First-principles data

When CBr3F3Ge (C2/m) (at 2 GPa) is calculated with PET-OMat-S+D3(BJ) (machine-learned potential), the volume is 21.1 Å^3/atom.

We ran r²SCAN on Co2NiSi2 (R3m) and found that its second-order elastic constant C33 is 323.5 GPa, its second-order elastic constant C44 is 82.35 GPa, its Poisson's ratio (Hill) is 0.328, its aggregate compressional wave velocity V_P is 6.817 km s⁻¹, its transverse wave speed c_T in a polycrystalline solid is 3.451 km s⁻¹ and its elastic-constant Debye temperature T_D is 525.2 K.

We ran MACE-MPA-0 (machine-learned potential) on Cd2GaBiO6 (R3) (on the lattice of Mg2GaBiO6) and found that its second-order elastic constant C44 is 66.01 GPa, its Poisson's ratio (Hill) is 0.381, its aggregate compressional wave velocity V_P is 6.121 km s⁻¹, its transverse wave speed c_T in a polycrystalline solid is 2.684 km s⁻¹ and its elastic-constant Debye temperature T_D is 400.2 K.

We ran r2SCAN+SOC on Zn2InBi2 (I4/mmm, No. 139) and found that its volume is 27.0 Å^3/atom.